{"formula": "W(110) (clean surface)", "case": "reaction thiophene → C4H4S* (with its ring open), at a gas pressure of 10 Pa, in a 1.13 nm² simulation cell", "xc": "transition-state theory on r2SCAN+rVV10", "remark": "this method missed its lab check on sticking probabilities; the saddle may be that of another motion", "Arrhenius activation energy for reaction from the adsorbed state (250 °C) [eV]": 0.07, "base-10 logarithm of the Arrhenius A factor for reaction from the adsorbed precursor state in s⁻¹ at 250 °C": 12.7, "log10 of the rate constant from the adsorbed state in s⁻¹ at 250 °C": 12.0, "log k_b (base 10, backward reaction, s⁻¹) at 250 °C": -3.8, "log10 γ (γ = reaction probability per collision) at 250 °C": 0.0}
{"formula": "single Al atom on free-standing monolayer 1H-WSe2 with a V_WSe3 vacancy complex (one W and three neighbouring Se, cut from the upper face)", "case": "in its adsorbed configuration, reached from the upper face", "xc": "r2SCAN+rVV10", "Al Bader charge [e]": 0.64, "Hirshfeld-partitioned spin magnetization on Al [Bohr magnetons]": 0.06, "total spin moment of the cell [Bohr magnetons]": 1, "shortest aluminum–tungsten distance [Å]": 2.93}
{"formula": "amorphous SiO2", "case": "one H2 molecule, at one cell's lowest site, centred 3.04 Å from the nearest atom of the undisturbed glass, closest contact H to O 2.75 Å", "xc": "rev-vdW-DF2 on r2SCAN+rVV10 geometries", "remark": "not checked against measurements; a learned potential made the glass", "gas insertion energy E_ins (w.r.t. the free gas, negative for binding) [eV]": -0.15}
{"formula": "N_O defect in a-In-Ga-Zn-O with a cation ratio of In:Ga:Zn = 3:1:2", "case": "on a fourfold-coordinated O site with In neighbors at 2.08, 2.16, 2.20 and 2.28 Å in the defect-free host", "xc": "HSE06 hybrid DFT", "remark": "a learned potential made the glass; not checked against measurements, and a related check on crystals missed; one site in one model", "reaction energy E_r for occupying the vacant O site from ½N2 (charge state going from 0 to -1, electron chemical potential at the CBM, negative if downhill) [eV]": 0.36, "reaction energy E_r for occupying the vacant O site from ½N2 (charge state going from +2 to -1, electron chemical potential at the CBM, negative if downhill) [eV]": -0.32}
{"formula": "the aqueous cleavage of the Si-O bond of Si(OH)-O at a corner of the cage Si4O6, whose other corners bear H (a cluster model of SiO2) by acid hydrolysis with H3O⁺", "case": "3 further explicit waters, etchant at 1 mol/L, associative path", "xc": "ωB97M-V/SMD//B3LYP-D4", "remark": "this method missed its lab check; the change with temperature is unreliable; probably too high, as the hydronium must stay beside the bond", "Δ‡G at 80 °C (greatest increase from the reactants or any preceding local minimum) [kJ mol⁻¹]": 78.8, "log10 of the Eyring rate constant per bond (s⁻¹) at 80 °C and 1 M etchant": 1.2, "Δ‡G at 160 °C (greatest increase from the reactants or any preceding local minimum) [kJ mol⁻¹]": 94.6, "log10 of the Eyring rate constant per bond (s⁻¹) at 160 °C and 1 M etchant": 1.6}
{"formula": "Zn + Pb system (two neutral atoms in free space)", "case": "lowest electronic state obtained, classical binary collision, repulsive part of the potential only, energy in the centre-of-mass frame", "xc": "scalar-relativistic CCSD(T)", "remark": "not checked against measurements", "momentum transfer cross-section σ_mt at a collision energy of 100 eV [Å²]": 4.81, "momentum transfer cross-section σ_mt at a collision energy of 300 eV [Å²]": 3.14}
{"formula": "reaction CoCp(CO)2* → CoCp(CO)* + CO* on Si-terminated CoSi2(111)", "xc": "r2SCAN+rVV10//rev-vdW-DF2", "remark": "the same calculation in rev-vdW-DF2 missed its lab check", "energy barrier for the surface reaction from the adsorbed initial state [eV]": 0.96, "apparent activation barrier, referenced to the gas-phase reactant [eV]": -0.66}
{"formula": "tetragonal-phase (P4mm) BaTiO3(001) with RuO2-terminated SrRuO3(001) top and bottom contacts shorted together", "case": "17 cation planes thick, ending in BaO, cubic perovskite SrRuO3 strained to fit the film, abrupt single-domain model, with La in place of all the outermost cations at its top interface, polarized away from the top interface", "xc": "r2SCAN+rVV10", "remark": "not checked against measurements; a band edge is near the Fermi level in r2SCAN+rVV10, so carriers may spill into the film", "P_z(E = 0) of the mid-film structure [μC/cm2]": 31.7}